Simulation summary

reaction Mo(CH2CHCH2)Cp(CO)2* → Mo(CH2CHCH2)(CO)2* + (Cp)* on Mo(110) precovered with 4.6 O per nm², surface cell area 1.75 nm²
functional: rev-vdW-DF2
remark: this method missed its lab check on clean surfaces' barriers; the barrier may be too high, as the path starts above the reactants' lowest state; DFT didn't follow the whole path; the clean surface's value is doubtful
change in apparent activation energy relative to the clean surface, both measured from the gas phase: 1.18 eV

CH3OH* to CH3* + OH* conversion on a cymene-precovered Ru(10-15) surface (0.6 cymene per nm²), 1.69 nm² cell, cymene: p-cymene
functional: optB88-vdW//rev-vdW-DF2
remark: the same calculation in rev-vdW-DF2 missed its lab check on clean surfaces' barriers; the search may have missed a lower arrangement of the layer; the clean surface was searched harder than the layer; the clean surface's cell may differ in width
change in apparent activation energy relative to the clean surface, both measured from the gas phase: 0.35 eV

the reaction CH3CH2OH* → CH2CH2OH* + H* on Ir(111) precovered with 3.1 acac per nm², 1.61 nm² cell, acac: acetylacetonate
functional: RPBE//rev-vdW-DF2
remark: the layer has a lower arrangement that the search missed; the layer rearranges into a higher form than its reference, and a lower one may exist; the search may have missed a lower arrangement of the layer; the clean surface's cell may differ in width
change in apparent activation energy relative to the clean surface, both measured from the gas phase: 1.48 eV

the reaction Rh(CH2CHCH2)(CO)2* → Rh(CH2CHCH)(CO)2* + H* on Rh(211) precovered with 7.5 NH per nm², 1.07 nm² cell
functional: rev-vdW-DF2
remark: this method missed its lab check on clean surfaces' barriers; the layer rearranges into a higher form than its reference, and a lower one may exist; it binds differently on the clean surface
change in apparent activation energy relative to the clean surface, both measured from the gas phase: 2.80 eV